[r2SCAN] V12CrSi3 (0 0 1) surface [Pmmm], top layer V, then V2Si and, on the other side, top layer V2Si, then V and V2Si: average surface energy = 2.59 J/m2, mean tensile surface stress τ (in-plane average) = 1.6 N/m
[r2SCAN] LaNiRuSi2 (1 0 1) surface [I-4m2], top layer Si, then Ru and, on the other side, top layer Si, then Ni: average surface energy = 1.68 J/m2, mean tensile surface stress τ (in-plane average) = 2.1 N/m
[r2SCAN] Mg2ZnSeS2 (1 0 0) surface [Cmc21], top layer S, then Mg, from the bulk band edges: CBM depth below vacuum = 3.07 eV
[r2SCAN] cubic CdIn2S4 (1 1 0) surface, top layer half a plane of S, then half a plane of In, half a plane of S and CdInS2: surface energy per unit area = 0.65 J/m2
[r²SCAN+rVV10 with HSE06 band edges] Y2MgSe4 spinel, Ca atom occupying an Y lattice site (CaY), under the most favorable growth conditions for the defect (remark: further charges may be stable): defect formation energy at the valence band maximum (q = 0) = 1.51 eV, defect formation energy at the valence band maximum (q = -1) = 1.82 eV
[RPA+ on HSE06's orbitals] SrTiO3, N migration by the interstitial mechanism, tetragonal, charge +3 (remark: this method missed its lab check): migration energy barrier Em within the (0 0 1) plane = 0.40 eV
[r²SCAN with HSE06 band edges] KAuS5 [Ibam], H interstitial (H_i): trap level Et − Ev (+1/0) = 0.93 eV, trap depth Ec − Et (+1/0) = 1.69 eV, trap level Et − Ev (0/-1) = 1.36 eV, trap depth Ec − Et (0/-1) = 1.26 eV
[r²SCAN with HSE06 band edges] In2AlN3 [Cmc21], N self-interstitial (N_i): unpaired-spin count for q = +2 = 1, unpaired-spin count for q = +1 = 2, unpaired-spin count for q = 0 = 1